{"compound": "D03-type AlV3", "system": "(110)-oriented surface, 6.4 Å slab", "method": "MS-PBEl", "vacuum work function [eV]": 4.47}
{"compound": "VMo6", "space_group": "R-3m", "system": "(10-11) surface, 3.7 Å film", "method": "r2SCAN", "vacuum work function [eV]": 4.02}
{"compound": "orthorhombic Cu2Te", "space_group": "#63", "system": "atomically thin sheet, 2 monolayers", "method": "r²SCAN+D3(BJ)", "vacuum work function [eV]": 4.56}
{"compound": "ZrMo2SiC4", "space_group": "P3m1", "system": "(11-20) surface, 3.4 Å film", "method": "HSE06", "vacuum work function [eV]": 3.57}
{"compound": "tetragonal RhFeTi4", "space_group": "#123", "system": "(110)-oriented surface, 8.5 Å slab", "method": "r²SCAN+rVV10", "vacuum work function [eV]": 4.30}
{"compound": "Zr4Mg3", "system": "(101)-oriented slab, thickness ≈ 9 Å, indexed as {771} in the underlying cubic cell", "method": "vdW-DF3-opt2", "vacuum work function [eV]": 3.63}
{"compound": "tetragonal Au2Zr", "space_group": "#139", "system": "(100)-oriented surface, 7.1 Å slab", "method": "r²SCAN+SOC", "vacuum work function [eV]": 4.08}
{"compound": "Mg3Ir2PtIn3", "space_group": "P-62m", "system": "(10-10) surface, 13.2 Å film", "method": "HSE06", "vacuum work function [eV]": 4.10}
{"compound": "tetragonal Sn2Ag2Ba", "space_group": "#139", "system": "(100)-oriented surface, 7.2 Å slab", "method": "HSE06", "vacuum work function [eV]": 3.73}
{"compound": "orthorhombic Mo3TaTi", "space_group": "#42", "system": "(010)-oriented surface, 6.8 Å slab", "method": "r2SCAN", "vacuum work function [eV]": 4.78}
{"compound": "tetragonal AlRu2Si", "space_group": "#123", "system": "(110)-oriented surface, 4.1 Å slab", "method": "PBEsol", "vacuum work function [eV]": 4.85}
{"compound": "CoGa2", "space_group": "Cmcm", "system": "(010) surface, 12.6 Å film", "method": "LDA", "vacuum work function [eV]": 4.27}
{"compound": "Al4Co5Fe", "system": "(110)-oriented slab, thickness ~8 Å, Zn replacing the outermost Al atoms", "method": "PBEsol", "vacuum work function [eV]": 4.84}
{"compound": "Cu3GeO4", "system": "(010)-oriented slab, around 11 Å in thickness, indices relative to the ordered structure's axes, outermost O exchanged for S", "method": "PBEsol", "vacuum work function [eV]": 5.27}
{"compound": "tetragonal Cu2AgMg3", "space_group": "#123", "system": "(110)-oriented surface, 4.4 Å slab", "method": "PBEsol", "vacuum work function [eV]": 3.73}
{"compound": "GaPd2Sr2", "system": "(100)-oriented slab, ~10 Å thick, indexed on the ordered crystal's axes", "method": "HSE06", "vacuum work function [eV]": 2.72}
{"compound": "CaY3", "space_group": "P-6m2", "system": "(11-20) surface, 7.2 Å film", "method": "r2SCAN", "vacuum work function [eV]": 2.82}
{"compound": "orthorhombic Sn2La5Ge", "space_group": "#55", "system": "(010)-oriented surface, 6.3 Å slab", "method": "PBEsol", "vacuum work function [eV]": 2.62}
{"compound": "triclinic Mo2W2Ta3", "space_group": "#2", "system": "(010)-oriented surface, 6.0 Å slab", "method": "HSE06", "remark": "doubtful: a label or description may not fit the structure that was computed", "vacuum work function [eV]": 4.40}
{"compound": "tetragonal CuAu2Sc3", "space_group": "#123", "system": "(101)-oriented surface, 12.6 Å slab", "method": "PBEsol", "vacuum work function [eV]": 3.51}
{"compound": "Zr6PdSe2", "space_group": "P-62m", "system": "(10-10) surface, 19.3 Å film", "method": "PBEsol", "vacuum work function [eV]": 3.63}
{"compound": "La2Ni2Au", "space_group": "Cmmm", "system": "(110) surface, 11.3 Å film", "method": "MGGAC", "vacuum work function [eV]": 2.60}
{"compound": "tetragonal Al2CuNi", "space_group": "#123", "system": "(110)-oriented surface, 8.2 Å slab", "method": "r2SCAN", "vacuum work function [eV]": 4.72}
{"compound": "TaTi2", "system": "(10-11)-oriented slab, thickness ~9 Å, Zr replacing the outermost Ti atoms", "method": "HSE06", "vacuum work function [eV]": 4.40}
{"compound": "MgNbPt2", "space_group": "P4/mmm", "system": "(110) surface, 4.0 Å film", "method": "r2SCAN", "vacuum work function [eV]": 4.33}
{"compound": "InAg2Sr2", "system": "(101)-oriented slab, around 9 Å in thickness, indices relative to the ordered structure's axes, outermost Sr exchanged for Na", "method": "r2SCAN", "vacuum work function [eV]": 2.78}
{"compound": "monoclinic Al2Au8Mg", "space_group": "#12", "system": "(110)-oriented surface, 7.7 Å slab", "method": "r2SCAN", "vacuum work function [eV]": 4.88}
{"compound": "Ti3NSe", "space_group": "Cmcm", "system": "(110) surface, 9.2 Å film", "method": "HSE06", "vacuum work function [eV]": 3.50}
{"compound": "hexagonal Al2GaC", "space_group": "#194", "system": "(10-10)-oriented surface, 13.2 Å slab", "method": "r2SCAN", "vacuum work function [eV]": 3.95}
{"compound": "Ti5ZnSb2", "space_group": "I4/mcm", "system": "(101) surface, 9.2 Å film", "method": "r²SCAN+SOC", "vacuum work function [eV]": 3.78}
{"compound": "trigonal SbSe2", "space_group": "#164", "system": "atomically thin sheet, 5 monolayers", "method": "rev-vdW-DF2", "vacuum work function [eV]": 5.57}
{"compound": "monoclinic TiHfSe2Te2", "space_group": "#8", "system": "atomically thin sheet, 1 monolayer", "method": "r²SCAN-L", "vacuum work function [eV]": 4.98}